a-Ga-Zn-O (cation ratio Ga:Zn = 5:1), Ga atom (bonded to 5 O at 1.85 to 2.22 Å), quenched sample no. 5, free of defects / HSE06 on r²SCAN geometries (remark: such values missed their lab check; a learned potential made the glass) / ⁷¹Ga quadrupolar coupling constant C_Q: 23.0 MHz